{"formula": "bilayer of GaSe-type GaInS2 (S-In-Ga-S from the bottom) on SnSe2 sliding from AbC AccA to AbC BaaB stacking", "case": "sites lettered from the bottom, anions in capitals, strained to a common lattice", "xc": "LDA", "remark": "not checked against measurements; the LDA lacks long-range dispersion", "interlayer binding energy (in AbC AccA stacking) [meV/Å²]": 10.18}
{"formula": "RuAl", "sg": "Pm-3m", "case": "I at a vacancy trap on the Ru sublattice", "xc": "r²SCAN", "remark": "not checked against measurements; the lowest interstitial has a host atom off its site, which may take a high barrier to reach; the small cell strains the interstitial, raising its energy", "log₁₀ cv for 50% I trapping at 100 °C (cv in vacancies per host atom)": -84.3, "log₁₀ cv for 50% I trapping at 400 °C (cv in vacancies per host atom)": -46.6, "log₁₀ cv for 50% I trapping at 800 °C (cv in vacancies per host atom)": -29.1}
{"formula": "reaction Hf(cyclo[CCHCHCHCH])(NH)* → Hf(cyclo[CCHCHCHCH])* + NH* on Hf/N-terminated HfN(100)", "xc": "rev-vdW-DF2", "remark": "this method missed its lab check", "activation barrier relative to the adsorbed reactant [eV]": 2.35}
{"formula": "hydroxylated wurtzite ZnO(10-10), with 3.0 terminal OH, 3.0 bridging OH and 3.0 H2O per nm²", "case": "reaction O-H* + MoO2Cl2 → O-MoO2Cl* + HCl (first ligand exchange), 1.34 nm² cell", "xc": "r2SCAN+rVV10", "remark": "other bonds change too", "length of the newly formed Mo–O bond in the product [Å]": 1.78}
{"formula": "the reaction AlH3* + NiCl2* → AlH3Cl* + NiCl* on Al-terminated Ni2Al3(10-11)", "xc": "RPBE//rev-vdW-DF2", "remark": "this method puts whole depositions too far uphill", "reaction energy at infinite separation of the adsorbed species [eV]": -0.19}
{"formula": "a-SiO2 with 4.1 surface OH sites per nm²", "case": "band of the C-H stretch of CH bonded to two C and Ru (4 modes per cell) at the reacting site before the step O-H* + O-Ru(EtCp)* → (O)2Ru* + EtCpH (earlier: Ru(EtCp)(dmpd) binds at O-H and loses dmpd as Hdmpd; dmpd = 2,4-dimethylpentadienyl), 1.5 nm² cell", "xc": "GGA-PBEsol", "remark": "such values missed their lab check in r2SCAN+rVV10; one small patch, and a learned potential made the glass", "intensity-weighted harmonic frequency ΣI_iω_i/ΣI_i [cm^-1]": 3130}
{"formula": "bare Pt(111)", "case": "ordered monolayer of the phosphonic acid C18H39O3P (R-PO(OH)2 → RPO3H* + ½ H2, R = octadecyl)", "xc": "optB88-vdW on rev-vdW-DF2 geometries", "remark": "not checked against measurements; a small difference, which magnifies errors; at one density or more, includes a rearrangement of the surface", "incremental reaction energy per added molecule (4.28 → 5.00 nm⁻², negative if exothermic) [eV]": -3.3}
{"formula": "AlAs", "case": "Ti_Al, in its lowest form at each charge", "xc": "HSE06", "remark": "not checked against measurements", "defect level E(0/-1) − Ev, hydrostatic strain with ΔV/V₀ = -1.5% [eV]": 1.704, "defect level E(0/-1) − Ev, hydrostatic strain with ΔV/V₀ = +1.5% [eV]": 1.655, "charge transition level ε(0/-1) relative to the VBM at -2% biaxial strain in the (001) plane, most favorable defect orientation [eV]": 1.676, "charge transition level ε(0/-1) relative to the VBM at +2% biaxial strain in the (001) plane, most favorable defect orientation [eV]": 1.542, "(0/-1) charge transition level above the VBM at -1% strain under uniaxial stress along [110], most favorable defect orientation [eV]": 1.637, "(0/-1) charge transition level above the VBM at +1% strain under uniaxial stress along [110], most favorable defect orientation [eV]": 1.646}
{"formula": "reaction Ni(CH2CHCH2)(Cp)* → Ni(CH2CHCH)(Cp)* + H* on Si-terminated NiSi2(111) precovered with 5.2 I per nm²", "case": "1.15 nm² cell", "xc": "harmonic transition-state theory on r2SCAN+rVV10//rev-vdW-DF2", "remark": "the same calculation in rev-vdW-DF2 missed its lab check on clean surfaces' barriers; the barrier may be too high, as the path starts above the reactants' lowest state; the barrier may be too low, as DFT didn't follow the whole path; may be too fast, as any rise to the separated fragments isn't counted", "200 °C forward rate constant, log10(k/s⁻¹)": 5.8, "300 °C forward rate constant, log10(k/s⁻¹)": 7.0, "400 °C forward rate constant, log10(k/s⁻¹)": 7.8}
{"formula": "polar orthorhombic (Pca21) HfO2 with Sn on 6.25% of the cation sites", "case": "(111) film at +2% biaxial strain, one quasi-random Hf30Sn2O64 cell, uniform polarization reversal with oxygen crossing the cation planes, through Pbcm", "xc": "LDA", "remark": "the same calculation in r2SCAN+rVV10 missed its lab check; real films switch at far lower fields", "intrinsic switching field from the maximum slope of the energy path, forward [MV/cm]": 18.5, "Ec (intrinsic, max. path slope, backward) [MV/cm]": 19.2}
{"formula": "In-Ga-Zn oxide (amorphous, 1:4:1 metal atomic ratio)", "case": "O atom (bonded to 1 In, 1 Ga and 2 Zn; 2.94 Å from the defect) at an O vacancy holding one H (charge +1; as H on metal; the missing O was bonded to 1 In, 1 Ga and 1 Zn; nearest metals Ga at 1.9 Å, In at 2.1 Å, Zn at 2.2 Å, Ga at 3.5 Å and Zn at 3.6 Å)", "xc": "r²SCAN", "remark": "not checked against measurements; a learned potential made the glass; without the cell's charged background, about 0.2 eV higher per unit of positive charge; with the core hole its sign may differ", "initial-state contribution to the O 1s binding energy shift from the average over O atoms in the defect-free film [eV]": 0.13, "initial-state contribution to the O 1s binding energy shift, referenced to the same atom with no defect present [eV]": 0.13}
{"formula": "bilayer of ZrSSe (S-Zr-Se from the bottom) on ZrSe2 in AbC BaC stacking", "case": "sites lettered from the bottom, anions in capitals, strained to a common lattice", "xc": "LDA", "remark": "not checked against measurements; rough, as the gap is nearly or fully closed", "stacking energy ΔE_stack relative to the AbC AcB registry [meV per unit cell]": -0.44, "vertical separation between the closest atomic planes of neighboring layers [Å]": 2.907, "potential step ΔV (upper minus lower vacuum) [mV]": -134.7, "interlayer shear mode (SM) frequency for rigid layers [cm^-1]": 13.1, "rigid-layer LBM frequency [cm^-1]": 36.1}
{"formula": "EtSH adsorbed on bare Ge(111), with adatoms and rest atoms (2×2)", "case": "coverage 0.60 per nm², intact", "xc": "RPBE-D3//r2SCAN+rVV10", "remark": "the same calculation in r2SCAN+rVV10 missed its lab check; a bond of the surface opens", "adsorption energy E_ads (negative = exothermic) [eV]": -0.46}
{"formula": "Si", "case": "F_i-Zn_Si pair, net spin 2 μB at charge +1 and 1 μB at charge 0", "xc": "HISS + one-dimensional multiphonon theory with HSE06 coupling", "remark": "the spin is unsure; from an extrapolated curve; such values missed their lab check badly, and real capture can be far faster", "σp (direct multiphonon, 300 K, q = 0) [cm²]": 4.1e-14}
{"formula": "amorphous Ta3N5", "case": "reaction Ta-N + HBr → Ta-Br + H-N of one molecule with one Ta-N bond, at one 2.18 Å bond picked as typical, with the attacked Ta bonded to 6 N, and the leaving N to 3 Ta at angles of 92° and 95° to the bond", "xc": "PBE0-D3(BJ) on r2SCAN+rVV10 geometries", "remark": "the same calculation in r2SCAN+rVV10 missed its lab check on reaction energies; a learned potential made the glass; other bonds change too; the search is unsure in glasses with a metal; the molecule falls apart with no barrier; the attacked bond doesn't fully break; the energy may include a settling of the glass", "reaction energy ΔE referenced to the isolated molecule and the bare glass, negative if favorable [eV]": 1.67}
{"formula": "O/Si0.5Ge0.5(100)-p(2×2) (buckled dimers) at 13.1 O nm⁻², from the clean surface", "case": "reaction O(g) → O(surface), 1.23 nm² cell", "xc": "RPBE//r2SCAN+rVV10", "remark": "r2SCAN+rVV10 missed its lab check on metals; a rebuilt layer, which a real surface needn't reach; one random arrangement of the alloy", "coverage-averaged reaction energy, 0 → this coverage [eV]": -6.47}
{"formula": "GaAs", "case": "Ag_Ga, charge -1, spin 1/2, about C1 symmetry, nucleus: Ag with 4 As at 2.51 to 2.55 Å, part of the defect, 2.55 Å from the atom with the most spin", "xc": "DD-PBE0 on HSE06 geometries", "remark": "sensitive to the k-mesh", "Voronoi spin population of the atom [electrons]": 0.124}
{"formula": "amorphous-phase In2O3", "case": "O atom (bonded to 4 In at 2.10 to 2.33 Å) (the higher in coupling of 2 such), defect-free, quenched sample 5", "xc": "r2SCAN with semicore states", "remark": "such values missed their lab check; a learned potential made the glass", "¹⁷O C_Q [MHz]": 1.88}
{"formula": "SiCl4 adsorbed on Si-terminated tetragonal MoSi2(112) precovered with 19.4 Mo per nm²", "case": "1.24 nm² cell", "xc": "RPBE//rev-vdW-DF2", "remark": "the same calculation in rev-vdW-DF2 missed its lab check on clean surfaces; an adsorbed state may be short-lived; it may split as it lands; it binds differently on the clean surface", "adsorption energy difference from the bare surface (positive if weaker) [eV]": -0.24}
{"formula": "V_Ga + 2 H near the Al2O3/GaN(0001) interface", "case": "3.4 Å into the GaN from interface 1, the Ga face, (0001), of GaN against Al2O3", "xc": "r²SCAN", "remark": "one site in one model; shallow levels aren't counted; includes a wider rearrangement of the stack", "q(EF = E_VBM), GaN [e]": 3, "stable charge state for the Fermi level at the GaN conduction band minimum [e]": -1}
{"formula": "clean Ru(0001) surface", "case": "C atom (bonded to 2 H, O and C; one of 4 alike) of intact adsorbed Hf(OEt)4, coverage 0.63 per nm²", "xc": "r2SCAN+rVV10", "C–H bond length [Å]": 1.10, "C–O bond length [Å]": 1.42, "internuclear distance of the carbon-carbon bond [Å]": 1.51, "vertical position with respect to the top non-H surface atom prior to adsorption [Å]": 3.1}
{"formula": "monoclinic ZrO2", "sg": "P21/c", "case": "Bi on Zr's site, charge 0, spin 1/2, about C1 symmetry, nucleus: O with 3 Zr at 2.16 to 2.24 Å and 1 Bi at 2.27 Å, 2.27 Å from the atom with the most spin", "xc": "r2SCAN on HSE06 geometries", "remark": "this charge is never the stable one", "e²qQ/h for ¹⁷O [MHz]": -2.40, "Voronoi spin population of the atom [electrons]": 0.135}
{"formula": "Si dangling bond (backed by three N) after H addition, near the Si3N4/GaN(1-100) interface", "case": "5.0 Å into the amorphous Si3N4 from interface 2", "xc": "r²SCAN", "remark": "one site in one model; a lower structure may be missing; not checked against measurements", "H passivation (binding) energy vs. interstitial H at 4.6 Å depth in amorphous Si3N4, EC − EF = 0 in GaN, positive if bound [eV]": 0.61}
{"formula": "indium gallium oxide (amorphous, 2 In per 1 Ga)", "case": "O atom (bonded to 2 In and 1 Ga; 3.02 Å from the defect) at an O vacancy (charge +2; the missing O was bonded to 3 In; nearest metals In at 2.3 Å, In at 2.6 Å, Ga at 2.9 Å, In at 3.3 Å and Ga at 3.4 Å)", "xc": "LAK on r2SCAN geometries", "remark": "such values missed their lab check; a learned potential made the glass", "¹⁷O C_Q [MHz]": 4.04}
{"formula": "acid hydrolysis of the Si–N bond in the silicon nitride cluster model SiF3-N(SiH3)2 by H3O⁺ in aqueous solution", "case": "6 further explicit waters, etchant at 1 mol/L, associative path", "xc": "ωB97M-V/SMD//B3LYP-D4", "remark": "this method missed its lab check; probably too high, as the hydronium must stay beside the bond", "ΔG(isolated reactants → Si–N cleavage TS4) at 25 °C [kJ/mol]": 19.6, "ΔG of the product complex vs. separated reactants (25 °C) [kJ/mol]": -7.3}
{"formula": "O-site N with added H close to the a-Al2O3/a-InGaZnO4 interface", "case": "2.5 Å into the amorphous InGaZnO4 from interface 1", "xc": "TASK", "remark": "one site in one model; shallow levels aren't counted; the passivant doesn't stay bonded at the defect; includes a wider rearrangement of the stack; a more oxidized form may be more stable", "preferred charge state for a Fermi level at the valence band top of amorphous InGaZnO4 [e]": 6}
{"formula": "Al", "sg": "Fm-3m", "case": "Mo migration by the vacancy mechanism, on Al's site, paired with a vacancy of Al", "xc": "RPBE on r2SCAN geometries", "remark": "not checked against measurements", "3D migration barrier [eV]": 2.10, "maximum saddle-point energy of the dopant-moving jumps, with the lowest dopant–vacancy pair as zero [eV]": 2.10, "binding energy of the solute–vacancy pair (positive values mean binding) [eV]": -0.05}
{"formula": "Mo2N", "sg": "I4_1/amd", "case": "freestanding [110]-oriented nanowire, 0.48 nm in diameter,, 9 atoms per repeat, as Mo6N3, 300 K, current along the wire", "xc": "RPBE on rescaled r2SCAN geometries", "remark": "not checked against measurements; partly reconstructed from the ideal cut; functionals differ widely on its moments", "ballistic conductance Gb [G₀]": 0.999, "Sharvin conductance per unit area [×10¹⁵ S/m²]": 0.427, "per-area ballistic conductance ratio (G/A)/(G/A)_bulk": 0.472, "conductivity relative to bulk at the same constant relaxation time": 0.327, "fraction of the ballistic conductance carried by the more conductive spin channel [%]": 50}
{"formula": "diamond (C)", "case": "V_C-Al_C pair, net spin 2 μB at charge -1 and 1 μB at charge -2", "xc": "HISS", "remark": "such values missed their lab check", "emission FWHM at 0 K for electron capture in charge state -1 [eV]": 0.34, "emission FWHM at 0 K for hole capture in charge state -2 [eV]": 0.16}
{"formula": "InGaZnO4", "sg": "P2/m", "case": "O_i-W_In pair, with its cations ordered, on the In site with 6 O neighbours at a mean 2.19 Å, net spin 0 μB at charge +3 and 1 μB at charge +2, in a metastable form at charge +2", "xc": "HISS", "remark": "one charge is never the lowest (negative U); such barriers missed their lab check, and real ones can be far lower", "height of the crossing point above the initial-state minimum in the configuration coordinate diagram, electron capture at q = +3 [eV]": 0.04, "nonradiative electron capture barrier in the Marcus approximation, charge state +3 before capture [eV]": 0.05, "classical barrier for hole capture at charge state +2 (configuration-coordinate diagram) [eV]": 0.63, "Marcus-theory energy barrier to hole capture, initial charge +2 [eV]": 0.49}
{"formula": "polar orthorhombic (Pca21) HfO2 with Ti on 12.5% of the cation sites", "case": "clamped to the polar phase's (001) plane at 0% biaxial strain, in its own lowest orientation, one quasi-random Hf28Ti4O64 cell", "xc": "r2SCAN+rVV10", "effective coordination number of Ti": 6.1, "mean bond length of titanium atoms [Å]": 2.020, "effective coordination number of Hf": 6.8, "mean bond length of hafnium atoms [Å]": 2.126, "effective coordination number of O": 3.4, "mean bond length of oxygen atoms [Å]": 2.109}
{"formula": "gaseous hmds", "case": "name: bis(trimethylsilyl)aminyl radical", "xc": "binary-encounter-Bethe (BEB) theory on G0W0 levels//ωB97X-D3(BJ)", "remark": "not checked against measurements", "electron impact energy at maximum σ_ion [eV]": 70}